Pd7Ni in Fm-3m; EAM (force field); v_L (polycrystal): 4.748 km/s; polycrystalline transverse sound velocity: 2.123 km/s; Debye characteristic temperature from elastic data: 293.3 K
Sc6Sn2O in Fm-3m; SevenNet-0 (machine-learned potential); v_L (polycrystal): 4.459 km/s; polycrystalline transverse sound velocity: 1.622 km/s; Debye characteristic temperature from elastic data: 201.6 K